[r2SCAN+rVV10] C12H14O4S (space group P21): ΔE(VB1–VB2) = 0.00 eV
[r2SCAN+rVV10] Cl₂GeI₂K₂ (space group I4/mmm): ΔE(VB1–VB2) = 1.41 eV
[r2SCAN+rVV10] C₁₅H₈Cl₅NO (space group P-1): ΔE(VB1–VB2) = 0.22 eV
[r2SCAN meta-GGA] AuF₅Li (space group P-1): ΔE(VB1–VB2) = 0.10 eV
[r2SCAN+rVV10] C15H13NO4 (space group P-1): ΔE(VB1–VB2) = 0.01 eV
[r2SCAN meta-GGA] F₈Mg₂SrZn (space group Cmmm): ΔE(VB1–VB2) = 0.01 eV
[r2SCAN meta-GGA] columbite-type MgO₆V₂: ΔE(VB1–VB2) = 0.00 eV
[r2SCAN meta-GGA] Ba₂F₄MoO₃ (space group Cc): ΔE(VB1–VB2) = 0.01 eV
[r2SCAN meta-GGA] LiNPPa (space group P4/nmm): ΔE(VB1–VB2) = 0.00 eV
[r2SCAN meta-GGA] F₆MgRb₂Zn (space group P4/mmm): ΔE(VB1–VB2) = 0.52 eV
[r2SCAN+rVV10] Br₄HgLi₂ (space group I-4): ΔE(VB1–VB2) = 0.00 eV
[r2SCAN+rVV10] C7H9N (space group Fdd2): ΔE(VB1–VB2) = 0.00 eV